DFT results

compound & system & theory & remark & result \\
\hline
chlorinated α-Al2O3(0001), with 5.1 terminal Cl and 5.1 bridging OH per nm² & C atom (in C9H21O3Ti; bonded to H, O and 2 C; one of 3 alike) of the adsorbed product of the step O-H* + Ti(OiPr)4 → O-Ti(OiPr)3* + iPrOH, coverage 0.73 per nm² & PBEsol ΔSCF on r²SCAN+rVV10 geometries & its lab check passed, but had no case like this; the product may have lower forms & EB(C 1s) (adsorbate-free surface E_vac = 0, calibrated to one experimental line) 293.00 eV \\
amorphous Si2N2O surface bearing 1.7 NH2, 3.4 OH and 3.4 NH nm⁻² & adsorbed atomic O, coverage 0.85 per nm² & r²SCAN on r²SCAN+rVV10 geometries & one small patch, and a learned potential made the glass; the surface is metastable, as it has a lower form; a bond of the surface opens & change in vacuum level on adsorption (after minus before) 0.09 eV \\
short-circuited CoSi2(001)/Hf0.5Zr0.5O2(001)/CoSi2(001) capacitor with a ferroelectric Pca2_1 film and Si-terminated electrodes & 8 cation planes thick, ordered alloy, fluorite-type CoSi2 strained to fit the film, abrupt single-domain model, polarization counted from cubic fluorite, with 1 O added for each outermost cation at its top interface & RPBE on r²SCAN+rVV10 geometries & not checked against measurements; the electrode is strained by up to 5.1%; an electrode reconstructed; such voltages were far off in lab checks, mostly with the wrong sign & built-in potential at zero displacement field (top minus bottom electron barrier) -0.18 V \\
amorphous In-Zn oxide (In:Zn = 2:1) & In atom (bonded to 6 O at 2.14 to 2.27 Å), defect-free, quenched sample 6 & LAK on r²SCAN geometries & such values missed their lab check, which had only other elements; a learned potential made the glass & ¹¹⁵In quadrupolar coupling constant C_Q -129 MHz \\
monoclinic ZrO2 & Be-on-Zr substitution (Be_Zr), net spin 1 μB at charge -1 and 0 μB at charge -2 & hybrid DFT (HSE06) & it has rearranged away from the named sites; one charge is never the lowest (negative U) & offset ΔQ of the potential energy curve minima for charge states -1 and -2 2.53 amu^½ Å; largest atom displacement on changing charge state, -1/-2 0.20 angstrom \\
bare MgO(100) & Cl atom (in Cl3Si; bonded to Si, and to Mg of the surface; Cl-Si 2.07 Å, Cl-surface Mg 2.68 Å) of the adsorbed product of the step Si2Cl6 → SiCl3* + SiCl3* (SiCl3 = trichlorosilyl), coverage 0.71 per nm² & r²SCAN+rVV10 & the product may have lower forms & z − z(top heavy atom of the adsorbate-free surface) 2.7 angstrom \\
hydroxylated bixbyite Y2O3(111) surface with 3.1 bridging OH groups per nm² & C atom (in C6H18N3Ti; bonded to 3 H and N; one of 6 alike) of the adsorbed product of the step O-H* + Ti(NMe2)4 → O-Ti(NMe2)3* + HNMe2, coverage 0.52 per nm² & r²SCAN ΔSCF on r²SCAN+rVV10 geometries & its lab check passed, but had no case like this; the product may have lower forms & EB(C 1s) (adsorbate-free surface E_vac = 0, calibrated to one experimental line) 289.82 eV \\
gas-phase protolysis NiH(tmeda)Cl + H2 → NiH2(tmeda) + HCl & tmeda: tetramethylethylenediamine & collision-limit rate theory on PBE0-D3(BJ)//ωB97X-D3(BJ) & the same calculation in ωB97M-V missed its lab check on rates; no saddle was found, and the real rate may be far lower; a ground state's spin is unsure; needs a change of spin, so may be far slower & log10 of the upper limit to the high-pressure rate constant (cm³ molecule⁻¹ s⁻¹) for the triplet pathway at 100 °C -28.6; log10 of the upper limit to the high-pressure rate constant (cm³ molecule⁻¹ s⁻¹) for the triplet pathway at 200 °C -24.5; log10 of the upper limit to the high-pressure rate constant (cm³ molecule⁻¹ s⁻¹) for the triplet pathway at 300 °C -21.8; log10 of the upper limit to the high-pressure rate constant (cm³ molecule⁻¹ s⁻¹) for the triplet pathway at 400 °C -19.9 \\